Calculated properties

crystal; space group; case; functional; remark; surface formation energy [J m⁻²]
NbNiGe; Pnma; (010) surface, 5.6 Å film; SG4; doubtful: it includes the strain energy of another functional's geometry; 2.7
Hg3Se2Te (0 1 0); Cc; thickness t = 20.0 Å; DFT-HSE06; doubtful: it includes the strain energy of another functional's geometry; 0.1
CmCl3 (0001); P63/m; thickness t = 10.3 Å; DFT-PBEsol; -; 0.4
Ca5LaN4; C2/m; (100) surface, 22.7 Å film; r2SCAN+SOC; -; 0.6
SnO; P212121; (010) surface, 5.4 Å film; DFT-PBEsol; -; 0.4
PdPtBa2 (0 1 0); P21/m; thickness t = 4.6 Å; SG4; -; 0.5
Pd2PtLa2 (0 1 0); Immm; thickness t = 13.3 Å; rev-vdW-DF2; doubtful: it includes the strain energy of another functional's geometry; 1.1
NiTaGe (1 0 0); Pnma; thickness t = 6.2 Å; SevenNet-0 (machine-learned potential); -; 2.1
LiRbGeF6 (11-20); P312; thickness t = 10.4 Å; DFT-PBEsol; -; 0.6
In2PtIrMg4 (11-20); P-6m2; thickness t = 11.5 Å; HSE12; doubtful: it includes the strain energy of another functional's geometry; 1.1
Tl2YNaCl6 (11-20); R-3; thickness t = 7.5 Å; DFT-PBEsol; -; 0.2
GaCeO3 (1 0 0); Pnma; thickness t = 5.5 Å; DFT-PBEsol; -; 1.0
AuRuLa4 (1 1 0); C2/c; thickness t = 13.9 Å; SG4; doubtful: it includes the strain energy of another functional's geometry; 0.7
BiAgBa (11-20); P-6m2; thickness t = 4.9 Å; DFT-r2SCAN; -; 0.6
Pd3RhAs8 (0001); R-3; thickness t = 6.9 Å; DFT-PBEsol; doubtful: the cells may differ in a second way, such as a distortion that only some of them made, so their differences needn't come from the stated change; 1.3
MgTi4N5; Immm; (001) surface, 14.9 Å film; DFT-PBEsol; -; 3.2